With r²SCAN+rVV10, we obtain for the Ruddlesden-Popper form of Ca2TiO4 ((001) epilayer with -2% biaxial strain, Pbca structure) (remark: not checked against measurements) a fractional contribution of oxygen to the valence band edge of 0.97 and a normalized projection of the CBM onto Ti atoms of 0.96. With r²SCAN + dilute-defect thermodynamics, we obtain for a Ru-on-Si antisite (Ru_Si) in ruthenium monosilicide (Pm-3m) (remark: not checked against measurements) an effective defect formation energy E_f,eff from the local Arrhenius slope of concentration at 300 °C, stoichiometric compound of 4.51 eV, an E_f^eff (300 °C, 0.2 at.% excess Ru) of 3.62 eV and an E_f^eff (300 °C, 0.2 at.% excess Si) of 5.41 eV.